First-principles data

formula & space group & system & functional & remark & result \\
\hline
MnFePtNi & P4mm & - & MACE-MPA-0 (machine-learned potential) & - & arithmetic mean of the Voigt and Reuss shear moduli 80.74 GPa; Young's modulus (Voigt–Reuss–Hill average) 210.4 GPa; elastic modulus C$_{11}$ 274.1 GPa; elastic modulus C$_{12}$ 75.17 GPa; elastic modulus C$_{13}$ 165.7 GPa; elastic modulus C$_{33}$ 277.6 GPa \\
Zr2CO & Fd-3m & - & SevenNet-0 (machine-learned potential) & - & arithmetic mean of the Voigt and Reuss shear moduli 79.30 GPa; Young's modulus (Voigt–Reuss–Hill average) 209.2 GPa; ω$_{max}$(Γ) of the simulation cell 567.5 cm^-1; total energy with respect to the R$\bar{3}$m-ordered phase 6.582 meV per atom \\
MgCdCo$_2$O$_4$ & Pm & - & PET-OMat-S (machine-learned potential) & not the ground state & arithmetic mean of the Voigt and Reuss shear moduli 28.26 GPa; Young's modulus (Voigt–Reuss–Hill average) 78.15 GPa; Poisson's ratio (Hill) 0.383; aggregate compressional wave velocity V$_P$ 5.483 km/s; polycrystalline transverse sound velocity 2.390 km/s; Debye temperature from elastic constants 338.6 K \\
Rb$_2$WCl$_6$ & Fm$\bar{3}$m & on the lattice of Cs2WCl6 & SevenNet-l3i5 (machine-learned potential) & - & arithmetic mean of the Voigt and Reuss shear moduli 2.47 GPa; Young's modulus (Voigt–Reuss–Hill average) 6.54 GPa; elastic modulus C$_{11}$ 8.36 GPa; elastic modulus C$_{12}$ 5.06 GPa; elastic modulus C$_{44}$ 3.24 GPa; Poisson's ratio (Hill) 0.323 \\
Ta$_4$InTe$_4$Se$_4$ & F$\bar{4}$3m & - & MACE-MPA-0 (machine-learned potential) & - & arithmetic mean of the Voigt and Reuss shear moduli 16.94 GPa; Young's modulus (Voigt–Reuss–Hill average) 45.95 GPa; elastic modulus C$_{11}$ 72.50 GPa; elastic modulus C$_{12}$ 43.82 GPa; elastic modulus C$_{44}$ 18.93 GPa; Poisson's ratio (Hill) 0.356 \\
Fe1 Ru1 Te4 & P2/m, No. 10 & - & MACE-MPA-0 (machine-learned potential) & - & arithmetic mean of the Voigt and Reuss shear moduli 64.89 GPa; Young's modulus (Voigt–Reuss–Hill average) 157.6 GPa; Poisson's ratio (Hill) 0.214; aggregate compressional wave velocity V$_P$ 4.657 km/s; polycrystalline transverse sound velocity 2.810 km/s; Debye temperature from elastic constants 327.8 K \\
Ti$_2$NbN$_3$ & C2/m & - & MACE-MPA-0 (machine-learned potential) & - & arithmetic mean of the Voigt and Reuss shear moduli 137.2 GPa; Young's modulus (Voigt–Reuss–Hill average) 351.6 GPa; Poisson's ratio (Hill) 0.281; aggregate compressional wave velocity V$_P$ 8.390 km/s; polycrystalline transverse sound velocity 4.631 km/s; Debye temperature from elastic constants 713.7 K \\
Ag2ZnHgAs2S6 & P1 & - & PET-OMat-S (machine-learned potential) & - & arithmetic mean of the Voigt and Reuss shear moduli 15.53 GPa; Young's modulus (Voigt–Reuss–Hill average) 40.02 GPa; Poisson's ratio (Hill) 0.289; aggregate compressional wave velocity V$_P$ 3.231 km/s; polycrystalline transverse sound velocity 1.761 km/s; Debye temperature from elastic constants 206.3 K \\
MgCdCuO3 & Cmcm & - & PET-OMat-S (machine-learned potential) & - & arithmetic mean of the Voigt and Reuss shear moduli 35.01 GPa; Young's modulus (Voigt–Reuss–Hill average) 94.75 GPa; Poisson's ratio (Hill) 0.353; aggregate compressional wave velocity V$_P$ 5.329 km/s; polycrystalline transverse sound velocity 2.540 km/s; Debye temperature from elastic constants 364.9 K \\
CuTaO$_3$ & Cmcm & - & PBE & - & arithmetic mean of the Voigt and Reuss shear moduli 14.68 GPa; Young's modulus (Voigt–Reuss–Hill average) 40.11 GPa; Poisson's ratio (Hill) 0.366 \\
Li$_3$TaSe$_2$Te$_2$ & Cc & - & MACE-MPA-0 (machine-learned potential) & - & arithmetic mean of the Voigt and Reuss shear moduli 6.51 GPa; Young's modulus (Voigt–Reuss–Hill average) 16.80 GPa; ω$_{max}$(Γ) of the simulation cell 362.6 cm^-1; total energy with respect to the Cmm2-ordered phase 4.590 meV per atom \\
Hf$_3$V$_2$N$_5$ & Immm & - & SevenNet-l3i5 (machine-learned potential) & - & arithmetic mean of the Voigt and Reuss shear moduli 85.09 GPa; Young's modulus (Voigt–Reuss–Hill average) 229.1 GPa; Poisson's ratio (Hill) 0.346; aggregate compressional wave velocity V$_P$ 5.752 km/s; polycrystalline transverse sound velocity 2.789 km/s; Debye temperature from elastic constants 422.9 K \\
NbRu$_4$MoC$_6$ & P$\bar{6}$m2 & - & PET-OMat-S (machine-learned potential) & - & arithmetic mean of the Voigt and Reuss shear moduli 124.7 GPa; Young's modulus (Voigt–Reuss–Hill average) 330.6 GPa; elastic modulus C$_{11}$ 465.4 GPa; elastic modulus C$_{12}$ 241.5 GPa; elastic modulus C$_{13}$ 182.8 GPa; elastic modulus C$_{33}$ 733.1 GPa \\
Sn2GeSiO8 & Cmm2 & - & rigid-ion Morse (force field) & - & arithmetic mean of the Voigt and Reuss shear moduli 136.5 GPa; Young's modulus (Voigt–Reuss–Hill average) 346.0 GPa \\
hafnium oxysulfide & P2$_1$3 & - & PBE & - & arithmetic mean of the Voigt and Reuss shear moduli 57.77 GPa; Young's modulus (Voigt–Reuss–Hill average) 152.1 GPa; elastic modulus C$_{11}$ 214.6 GPa; elastic modulus C$_{12}$ 99.39 GPa; elastic modulus C$_{44}$ 57.86 GPa \\
Al$_3$GaP$_4$ & P$\bar{4}$3m & - & GFN1-xTB (tight binding) & - & arithmetic mean of the Voigt and Reuss shear moduli 34.21 GPa; Young's modulus (Voigt–Reuss–Hill average) 85.77 GPa; elastic modulus C$_{11}$ 91.91 GPa; elastic modulus C$_{12}$ 41.07 GPa; elastic modulus C$_{44}$ 41.73 GPa; Poisson's ratio (Hill) 0.254 \\